Q: What does r²SCAN+rVV10 shifted to the HSE06 gap give for TaOBr2Cl (C2/m)?
A: The zero-frequency electronic refractive index is 2.15, the high-frequency dielectric constant ε_∞ is 4.64, the real refractive index (589 nm) is 2.27, the long-wavelength Δn is 0.152, the birefringence value (Δn) at λ = 589 nm is 0.188 and the V_d is 13.

Q: What does r²SCAN+rVV10 give for CuReCl6 (C2/m)?
A: The Cu 3d electron count per atom (filled states) is 9.4, the DOS-weighted average of E − E_F over occupied Cu 3d states is -2.55 eV, the Re 5d electron count per atom (filled states) is 5.0, the DOS-weighted average of E − E_F over occupied Re 5d states is -3.53 eV, the Cl 3p electron count per atom (filled states) is 5.3 and the DOS-weighted average of E − E_F over occupied Cl 3p states is -3.32 eV.

Task: estimate the r²SCAN+U result for PuCm₂O₆ (#164).
Answer: shortest Pu–O bond length 2.11 Å and Cm–O nearest-neighbor distance 2.35 Å

Task: estimate the r²SCAN+U result for Ag₃Mn(PO₄)₂ (#2).
Answer: density of states effective mass for electrons 12 m_0, N_c at 300 K 1e+21 cm⁻³, separation between the lowest conduction band and the next one of the same spin 0.72 eV, hole eff. mass 3.2 m_0, hole DOS mass m_dh 4.3 m_0 and VB effective density of states at 300 K 2.2e+20 cm⁻³